DFT results

Formula  Space group  Functional  Mixing energy relative to BN and BP in the Fmm2 structure [meV atom⁻¹]
orthorhombic B2PN  Amm2, No. 38  GFN1-xTB (tight binding)  349.1